LiN (Pnma), temperature: 800
functional: PET-MAD, by classical dynamics
average coefficient of linear thermal expansion between 300 K and 800 K from MD simulations using a universal machine-learning potential: 33.8 ppm/°C